At the LDA level, tetragonal Hf2VPd2 (space group I4/mmm) (remark: doubtful: it includes the strain energy of another functional's geometry) shows a ΔE_mix vs. I4/mmm V3Pd2 and I4/mmm Hf3Pd2 of -7.510 meV atom⁻¹.
According to r²SCAN, orthorhombic Hf5VPd4 (space group Cmmm) (remark: doubtful: the cell and its end members may not have kept one structure) has a ΔE_mix vs. I4/mmm V3Pd2 and I4/mmm Hf3Pd2 of -32.71 meV atom⁻¹.